Calculated properties

Q: What does r2SCAN give for F at the Σ9 (114)[1-10] symmetric tilt grain boundary in bcc W (1.17 solute atoms per nm²) (remark: this method missed its lab check)?
A: The minimum segregation energy over all sites, relative to the most stable bulk W site (negative if bound) is -3.48 eV.